According to RPBE, a lone Ni ad-atom on W(100) (remark: the same calculation in r2SCAN+rVV10 missed its lab check on barriers) has a surface migration energy by the hopping mechanism, easiest direction of 0.865 eV and a surface exchange barrier of 1.419 eV.
At the r²SCAN+rVV10 level, the reaction O-H* + SiH2Me2 → O-SiHMe2* + H2 (first ligand exchange) on a-SiO₂ at a surface coverage of 4.1 OH/nm² (cell area 1.45 nm²) (remark: this method missed its lab check on barriers; one patch of a glass that a learned potential made) shows a transition-state energy above the adsorbed reactants of 1.54 eV, a transition state energy E_TS referenced to the non-interacting reactants of 0.93 eV, a ΔE‡_rev (adsorbed products → TS) of 2.25 eV and an effective activation barrier E_eff (maximum height of any state above any preceding state, desorption included) of 1.54 eV.
At the r²SCAN+rVV10 on rescaled rev-vdW-DF2 geometries level, diffusion of subsurface C toward the Si-terminated IrSi(011) surface (axes b < a < c, 1.3 C atoms/nm², from its most stable site 2.15 to 4.3 Å deep to that up to 2.15 Å deep) (remark: not checked against measurements; a whole plane shifted sideways, so it may depend on the slab's size) shows an overall activation energy (no ZPE) of 1.66 eV.
At the r²SCAN+rVV10 level, non-polar orthorhombic (Pbcn) Hf0.5Zr0.5O2 with Al on 12.5% of the cation sites and Ta on 12.5% of the cation sites (stress-free, one quasi-random Hf12Zr12Al4Ta4O64 cell) shows a volume/cation of 35.01 Å3.